B2GP-PLYP-D3(BJ)//ωB97X-D3(BJ) predicts that Ru–NH2 bond cleavage in gas-phase Ru(NH2) (remark: not checked against measurements; an atom's spin-orbit lowering may be too small) has a BDE at 0 K of 2.64 eV.